DFT results

crystal  symmetry  system  method  mean NN distance [Å]  film thickness t from the outermost nuclear positions [Å]  separation of the closest pair of atoms [Å]
In2MgSb(010) slab  #8  6.2-Å-thick slab  DFT-PBEsol  2.913  4.619  2.834